First-principles data

## cubic Y2O3, N_i center
HSE06 results
remark: the guest may have taken a host atom's site
r_min(N–Y), charge state q = -3: 2.14 Å